Simulation summary

* anhydrite (calcium sulphate) (Cmcm), substitutional Cl on the O site (ClO), Wyckoff position 8g (0.17, 0.51, 0.25): r²SCAN with HSE06 band edges transition level above valence band (0/-1) 3.93 eV, transition level below conduction band (0/-1) 4.17 eV
* M'-LuTaO4 (P2/c), F on O's site, site 4g at 0.25 0.08 0.59: r²SCAN with HSE06 band edges zero phonon line (hole capture at charge 0) 4.49 eV, relaxation energy (hole capture at charge 0) 0.91 eV, mean phonon energy (hole capture at charge 0) 74 meV, lower bound on the Huang Rhys factor (hole capture at charge 0) 12.2, classical barrier to nonradiative capture (hole capture at charge 0) 3.52 eV, emission peak if radiative (hole capture at charge 0) 3.58 eV
* AgCd<sub>2</sub>InS<sub>4</sub> (I-42m), substitutional Y on the Cd site (YCd): DFT-HSE06 transition level above valence band (+1/0) 1.74 eV, transition level below conduction band (+1/0) 0.03 eV
* HZO (Pc), Al–La complex (AlHf–LaZr), ordered alloy: DFT-HSE06 (remark: Al_Hf–La_Zr can rearrange into a lower defect) metastable transition level above valence band (-1/-2) 1.28 eV, metastable transition level below conduction band (-1/-2) 4.30 eV
* Si, In migration by the vacancy mechanism, diamond-cubic, on Si's site, paired with a vacancy of Si, charge -1: DFT-r2SCAN (remark: In r2SCAN, at the lowest form, the triplet lies only +0.02 eV from the closed shell before it relaxes, and it has a path only in the smaller cell; this method missed its lab check) migration barrier (in all three dimensions) 2.16 eV
* Ca<sub>3</sub>Ge<sub>2</sub>As<sub>4</sub> (P2<sub>1</sub>/c), As vacancy (VAs), 4e site at (0.0, 0.56, 0.75), most favorable growth conditions for the defect: r²SCAN with HSE06 band edges (remark: further charges may be stable) formation energy with Fermi level in mid gap 1.22 eV
* Ta<sub>3</sub>B<sub>4</sub> (Immm), one boron and one tantalum atom with their lattice sites swapped, charge: 0: DFT-r2SCAN (remark: ends as another defect, in which an exchanged atom lies far from the site that it was given) energy to exchange two nearby atoms 8.81 eV
* BaCa<sub>2</sub>Mg<sub>9</sub> (R-3m), (01-12) slab, 3 Mg termination above Ca: DFT-r2SCAN work function 3.38 eV